First-principles data

Crystal, System, Theory, Remark, Effective correlation energy U [eV]
molecular O2 at an interstitial site in a-InGaZnO4 generated with a cooling rate of 270 K/ps, "site bordering a void, geometry at charge 0: spin-triplet O2, both O atoms without metal bonds", r2SCAN, "a learned potential made the glass; not checked against measurements, and a related check on crystals missed; one site in one model", 0.56